formula & space group & case & experiment & method & remark & result \\
\hline
Sb₂SeTe₂ & R3m, #160 & atomically thin sheet, number of layers: 1 & - & PBE+D3(BJ) & - & mean nearest-neighbour (NN) spacing 2.947 Å; distance between the outermost atomic planes 7.285 Å; unit cell dimension a 4.160 Å \\
hafnium zirconate (HfZrO₄) & Pmmn, #59 & (010) surface, 5.4-Å-thick slab & - & LAK & - & CBM depth below vacuum 2.03 eV \\
YGa2AlN4 & Pm & - & - & DFT (PBEsol) & - & crystallographic density D_x 5.129 g cm⁻³; mean nearest-neighbour (NN) spacing 1.946 Å; unit cell dimension a 5.745 Å; unit-cell edge length b 3.291 Å; lattice parameter c 10.66 Å; angle between the a and c axes of the conventional cell 90.62 deg \\
dibarium stannate (Ba₂SnO₄) & - & slab cut parallel to the (001) plane, thickness ≈ 13 Å, Sr substituted for the outermost Ba & - & DFT (PBEsol) & - & mean nearest-neighbour (NN) spacing 2.231 Å; distance between the outermost atomic planes 10.71 Å; nearest-neighbor distance between a substituted site and the rest of the film 2.704 Å \\
strontium difluoride (SrF₂) & Pnma, #62 & (001) surface, 3.7-Å-thick slab & - & PBE0@PBE & - & theoretical band gap 9.75 eV \\
Bi₃Sn₃Th₂ & R3̄m, #166 & - & - & DFT (r2SCAN) & - & unit cell dimension a 6.862 Å; lattice parameter c 16.82 Å \\
boron monophosphide (BP) & P6₃/mmc, #194 & atomically thin sheet, number of layers: 1 & - & hybrid DFT (HSE06) & - & CBM depth below vacuum 4.07 eV \\
tantalum trialuminide (TaAl₃) & - & slab cut parallel to the (100) plane, thickness ≈ 8 Å, Ga substituted for the outermost Al & - & DFT (PBE) & - & D(E) averaged from about 0.2 eV below to about 0.2 eV above E_F 0.577 states/eV per atom \\
Pb₄AuRh(100) surface & I422, #97 & 14.2-Å-thick slab & - & DFT (PBE) & - & surface formation energy 0.37 J/m^2 \\
SiGe & I4̄m2, #119 & As at the Ge position (next to 2 Ge and 2 Si), biaxial ε_∥ = -0.8% on (001), doping level 1/15 & - & DFT (PBEsol) & - & unit cell dimension a 3.891 Å; lattice parameter c 16.81 Å; average bond length at the dopant site (4 nearest neighbors) 2.453 Å; volumetric strain based on volume per atom 0.079 % \\
gold (Au) & Fm3̄m, #225 & (111) surface, 14.4-Å-thick slab & Au (Fm-3m): mean surface energy 1.35 J/m² (solid-vapor interface) & WC & doubtful: it includes the strain energy of another functional's geometry & surface formation energy 1.05 J/m^2 \\
Pd3Hg & P63/mmc & - & - & MS2 & doubtful & D(E) averaged from about 0.4 eV below to about 0.4 eV above E_F 0.773 states/eV per atom \\
SnSeS & P1 & sheet, 1 layer & - & DFT-LDA & doubtful & ionization potential 6.59 eV \\
ZnMgSi₂N₄ & Pc, #7 & - & - & optB88-vdW & doubtful: it includes the strain energy of another functional's geometry & formation energy per atom -1.16 eV per atom \\
YLaC₂I₂ & Cm, #8 & atomically thin sheet, number of layers: 1 & - & WC & doubtful: it includes the strain energy of another functional's geometry & formation energy per atom -1.02 eV per atom \\
TaNbSe8 & P422 & (110) surface, 12.5 Å film & - & DFT-LDA & doubtful & total density of states (TDOS) at E_F 0.243 states/eV per atom \\
Nb₂LiKO₆ & R3, #146 & - & - & HSE06@PBE & - & theoretical band gap 4.69 eV \\
scandium orthoaluminate (ScAlO₃) & R3c, #161 & - & - & DFT (PBEsol) & doubtful & electron band mass 2.76 mₑ \\
cubic triiron tetraoxide & - & - & ordered moment 3.82 μB (single crystal, for Fe, 298 K, A (tetrahedral) site, 1.2% Ti, room temperature uncertain) & DFT (PBEsol) & - & D(E) averaged from about 0.4 eV below to about 0.4 eV above E_F 0.495 states/eV per atom; spin polarization near E_F -65.43 %; highest spin moment of any atom 3.481 Bohr magnetons \\
RbO(100) surface & Immm, #71 & 10.4-Å-thick slab & - & DFT (PBEsol) & - & surface formation energy 0.43 J/m^2 \\
SbAsI6 & R3 & - & - & DFT-LDA & doubtful: it includes the strain energy of another functional's geometry & formation energy per atom -0.64 eV per atom \\
AlCuCo(110) surface & F4̄3m, #216 & 9.8-Å-thick slab & - & DFT (PBE) & - & surface formation energy 0.38 J/m^2 \\
WMoN2 & P3m1 & neutral W vacancy, under +1% of biaxial strain in the (0001) plane, 36-atom cell, from the pure elements & - & DFT (PBE) & - & defect formation energy -1.74 eV \\
Sn₂CdBeP₄(100) surface & I4̄, #82 & 8.5-Å-thick slab & - & DFT (r2SCAN) & - & ionization potential 4.97 eV \\
molybdenite (moly disulfide) & P6₃/mmc, #194 & - & - & PBE+D3(BJ) & - & theoretical widest band gap in the vicinity of the Fermi level 0.760 eV; theoretical ε(lowest unoccupied) − ε(highest occupied) 0.760 eV \\
Ba2HfPbO6 & P4/mmm & - & - & PW91 & - & mean atomic volume 15.7 Å³/atom \\
ZnPt₃ & - & slab cut parallel to the (111) plane, thickness ≈ 9 Å, Li substituted for the outermost Zn & - & WC & - & D(E) averaged from about 0.2 eV below to about 0.2 eV above E_F 0.955 states/eV per atom \\
MoWO₆ & Pm, #6 & atomically thin sheet, number of layers: 1 & - & LAK & doubtful & CBM depth below vacuum 7.00 eV \\
rutile-type chromium(IV) oxide(100) surface & - & 11.0-Å-thick slab & - & DFT (PBEsol) & - & workfunction 6.04 eV \\
hafnium titanate (HfTiO₄) & I4̄m2, #119 & Nb at the Hf position, substitution level 1/5 & - & DFT (PBE) & doubtful: it includes the strain energy of another functional's geometry & substitution energy E_sub 2.75 eV \\
WTa(010) surface & Cmmm, #65 & 13.9-Å-thick slab & - & RPBE & - & D(E) averaged from about 0.2 eV below to about 0.2 eV above E_F 0.863 states/eV per atom \\
KLaTi2O6 & Amm2 & - & - & hybrid DFT (HSE06) & - & theoretical widest band gap in the vicinity of the Fermi level 3.400 eV; theoretical ε(lowest unoccupied) − ε(highest occupied) 3.400 eV \\